* Sc2SiSe (Cmcm), Sc and Si on each other's sites, charge: 0: DFT (r2SCAN) ΔE for site exchange of a nearby atom pair 4.87 eV
* tetragonal ordered LaPd2In0.5Ga1.5 (No. 115), (001)-oriented surface, terminated by Ga over 2 Pd: DFT (r2SCAN) workfunction 4.5 eV
* tetragonal ZnInGaSe4 (No. 82), (001)-oriented surface, terminated by half a layer of In over 2 Se, from the bulk band edges: hybrid DFT (HSE06) electron affinity 3.8 eV
* rutile GeO2 (P42/mnm), N on O's site: hybrid DFT (HSE06) (1-/0) charge transition level above the VBM 2.29 eV, (1-/0) charge transition level below the CBM 1.44 eV
* PtSeS (R-3m): r2SCAN+rVV10 minimum Pt–S interatomic distance 2.41 angstrom, minimum Pt–Se interatomic distance 2.49 angstrom
* CaZn2Al2 (I4/mmm), (101) surface, ending in half a plane of Ca over Al: DFT (r2SCAN) mean tensile surface stress (τ_11 + τ_22)/2 0.4 N/m
* CdInAsS (R3m), Cd vacancy, in the growth that favours it most: r2SCAN+rVV10 with HSE06 band edges (remark: further charges may be stable) ΔH_f (E_F = E_VBM + E_g/2) 1.97 eV
* rhombohedral NbSeS (No. 160): r2SCAN+rVV10 calculated single-layer band gap 0.31 eV, calculated monolayer direct band gap 0.41 eV
* diamond (carbon), V_C–Be_C: hybrid DFT (HSE06) (remark: Be_C–v_C(-3) may not be converged) μ_spin(q = -3) 1 μ_B
* triclinic AgCoF6 (No. 2), (010)-oriented surface, terminated by F over F and F, from the bulk band edges: r2SCAN+U+rVV10 IP 9.2 eV
* rhombohedral In6TeO12 (No. 148), point defect Te_In: hybrid DFT (HSE06) (1+/3+) charge transition level above the VBM 1.76 eV, (1+/3+) charge transition level below the CBM 1.11 eV
* orthorhombic SrLaAgSe2S (No. 63), point defect H_i: hybrid DFT (HSE06) (1-/1+) charge transition level above the VBM 1.45 eV, (1-/1+) charge transition level below the CBM 0.86 eV